First-principles data

Ga8N3P3Sb2 (Cm), Fe substituting for Ga (site 3 of 8), 12.5% Fe | r2SCAN | unit cell dimension a 24.45 Å | lattice constant b 3.560 Å | cell length c 7.088 Å | ⟨d⟩ from the doped site to its 2 NNs 2.001 Å | ΔV_atom/V_atom -3.610 %
Mn₂Fe₅Co (#160), Ni substitutional on Fe (Ni_Fe) (site 5 of 5), dopant: Ni, 20% | r2SCAN | unit cell dimension a 2.422 Å | cell length c 47.73 Å | ⟨d⟩ from the doped site to its 12 NNs 2.451 Å | ΔV_atom/V_atom 0.521 %
Pt₂PdNi₉ (#123) | r2SCAN | unit cell dimension a 3.620 Å | cell length c 10.85 Å
UNi₄Zn (#216), Lu substitutional on U (Lu_U), substitution level 1/4 | r2SCAN | unit cell dimension a 6.785 Å | ⟨d⟩ from the doped site to its 16 NNs 2.853 Å | ΔV_atom/V_atom -0.290 %
Co₃Ga (#221) | PBEsol | unit cell dimension a 3.534 Å | ρ 9.274 g/cm3 | mean NN distance 2.499 Å | average distance between Co and its 12 nearest neighbours 2.499 Å
La₃RuTe (#12), I substitutional on Te (I_Te), substitution level 1/6 | r2SCAN (remark: doubtful: the cells may differ in a second way, such as a distortion that only some of them made, so their differences needn't come from the stated change) | unit cell dimension a 12.29 Å | lattice constant b 4.503 Å | cell length c 11.82 Å | ⟨d⟩ from the doped site to its 9 NNs 3.623 Å | ΔV_atom/V_atom 2.175 %
Sr₂Pd₄As₃Sb (#115) | r2SCAN | unit cell dimension a 4.476 Å | cell length c 10.40 Å
W₂GeSi₃ (#11), As substitutional on Ge (As_Ge), substitution level 1/4 | r2SCAN | unit cell dimension a 4.567 Å | lattice constant b 4.585 Å | cell length c 7.941 Å | ⟨d⟩ from the doped site to its 10 NNs 2.665 Å | ΔV_atom/V_atom 0.303 %
CsIn3 (F222) | r2SCAN | unit cell dimension a 10.07 Å | lattice constant b 10.08 Å | cell length c 16.92 Å
L11-ordered AuCu | r2SCAN | unit cell dimension a 2.848 Å | cell length c 12.68 Å | ρ 14.57 g/cm3 | mean NN distance 2.678 Å | minimum distance between any two atoms 2.678 Å; vs experiment: AuCu (tetra-auricupride, P4/mmm): density 15.03 g/cm³
Cd₄Zn₄SSe₇ (#6), Hg substitutional on Cd (Hg_Cd) (site 4 of 4), substitution level 1/8 | r2SCAN | unit cell dimension a 6.766 Å | lattice constant b 4.114 Å | cell length c 14.51 Å | ⟨d⟩ from the doped site to its 4 NNs 2.653 Å | ΔV_atom/V_atom 0.149 %
GeSiO₄ (#8), B substitutional on Ge (B_Ge), dopant: B, 25% | r2SCAN | unit cell dimension a 9.541 Å | lattice constant b 9.985 Å | cell length c 5.002 Å | ⟨d⟩ from the doped site to its 4 NNs 1.463 Å | ΔV_atom/V_atom -6.696 %
Co₅Ag₃ (#156) | r2SCAN | unit cell dimension a 2.655 Å | cell length c 17.55 Å
Ca₂HgI₄ (#166) | r²SCAN+rVV10 | unit cell dimension a 4.436 Å | cell length c 49.74 Å | ρ 4.633 g/cm3 | mean NN distance 3.240 Å | average interlayer spacing 16.58 Å
magnesium orthosilicate (#164), Au substitutional on Si (Au_Si), substitution level 1/6 | r2SCAN | unit cell dimension a 6.005 Å | cell length c 4.864 Å | ⟨d⟩ from the doped site to its 4 NNs 2.017 Å | ΔV_atom/V_atom 3.066 %
Tl₄ZrTe₄ (#12), Sb substitutional on Te (Sb_Te) (next to 4 Tl and 2 Zr), substitution level 1/12 | r2SCAN | unit cell dimension a 15.30 Å | lattice constant b 4.357 Å | cell length c 10.73 Å | ⟨d⟩ from the doped site to its 6 NNs 3.147 Å | ΔV_atom/V_atom -1.305 %
manganese aluminum (#123), Ni substitutional on Mn (Ni_Mn), dopant: Ni, 25% | PBEsol | unit cell dimension a 2.894 Å | cell length c 2.893 Å | ⟨d⟩ from the doped site to its 12 NNs 2.635 Å | ΔV_atom/V_atom -5.110 %
silica (#72), Cu substitutional on Si (Cu_Si) (site 1 of 2), substitution level 1/12 | HSE06 | unit cell dimension a 5.160 Å | lattice constant b 11.08 Å | cell length c 8.979 Å | ⟨d⟩ from the doped site to its 4 NNs 1.795 Å | ΔV_atom/V_atom 4.820 %
Mg3RhAg2 (P4/mmm) | r2SCAN | unit cell dimension a 3.185 Å | cell length c 9.982 Å
vanadium monoselenide (#63), Ta substitutional on vanadium (Ta_V), substitution level 1/16 | r2SCAN | unit cell dimension a 3.857 Å | lattice constant b 6.364 Å | cell length c 6.028 Å | ⟨d⟩ from the doped site to its 6 NNs 2.676 Å | ΔV_atom/V_atom 0.245 %
Zr₂NbCN₂ (#164) | r2SCAN | unit cell dimension a 3.237 Å | cell length c 7.871 Å | ρ 7.334 g/cm3 | mean NN distance 2.272 Å | minimum distance between any two atoms 2.239 Å
MnPt₃ (#194), Cr substitutional on Mn (Cr_Mn), dopant: Cr, 16.7% | PBEsol | unit cell dimension a 5.458 Å | cell length c 4.503 Å | ⟨d⟩ from the doped site to its 12 NNs 2.727 Å | ΔV_atom/V_atom -0.426 %
breyite (calcium metasilicate), Se substitutional on O (Se_O) (site 1 of 9), substitution level 1/36 | PBEsol | unit cell dimension a 6.595 Å | lattice constant b 6.814 Å | cell length c 9.446 Å | average distance from the dopant site to its nearest neighbor 2.144 Å | ΔV_atom/V_atom 3.277 %
Ca2PdNi3As4 (P-4m2), In substituting for Pd, 1 in 4 | r2SCAN | unit cell dimension a 4.184 Å | cell length c 9.761 Å | ⟨d⟩ from the doped site to its 4 NNs 2.629 Å | ΔV_atom/V_atom 1.536 %